First-principles data

regular zinc-oxygen bond near the interface of amorphous HfO$_{2}$ on amorphous InGa$_{3}$Zn$_{2}$O$_{8}$ (0.3 Å into the amorphous HfO2 from interface 1, total charge 0, reaction: Zn-O + H2 → Zn-H + H-O) was studied in HISS (remark: one path at one site in one model; the bonds that change differ from those named; an end point may not be fully relaxed; may include a change elsewhere in the stack; not checked against measurements), where its energy of the initial state relative to the neutral site alone and H2 in the gas equals 0.87 eV and its energy of the transition state relative to the neutral site alone and H2 in the gas equals 1.00 eV.
Within r2SCAN+rVV10, an O vacancy near the o-HfO$_{2}$(100)/a-SiO$_{2}$ interface (0.7 Å into the orthorhombic HfO2 from interface 1, total charge 0, reaction: among the atoms of the O vacancy + H2, a step that breaks O-Si and forms Hf-O and Hf-H) (remark: one path at one site in one model; the start was held apart, and is no minimum; not checked against measurements) is found to have an energy of the initial state relative to the neutral site alone and H2 in the gas of -0.34 eV.
Within RPBE, a regular near-interface Si–Si bond in SiO$_{2}$/Si$_{0.5}$Ge$_{0.5}$(001) (Si$_{0.5}$Ge$_{0.5}$ pseudomorphic to Si) (1.6 Å into the Si0.5Ge0.5 from interface 1, total charge 0, reaction: Si-Si + H2 → Si-H + H-Si) (remark: one path at one site in one model; the reactants have a lower arrangement; not checked against measurements) is found to have an energy of the initial state relative to the neutral site alone and H2 in the gas of 1.07 eV.
Within HISS, regular hafnium-oxygen bond near the interface of amorphous HfO$_{2}$ on amorphous In$_{2}$O$_{3}$ (1.5 Å into the amorphous HfO2 from interface 2, total charge 0, reaction: among the atoms of Hf-O + H2, a step that breaks In-O, In-O, In-O, In-O, In-O, O-Hf and H-H and forms In-O, In-O, In-O, In-O, In-O, In-O, In-O, O-H and O-H) (remark: one path at one site in one model; an end point may not be fully relaxed; may include a change elsewhere in the stack; not checked against measurements) is found to have an energy of the initial state relative to the neutral site alone and H2 in the gas of 0.70 eV.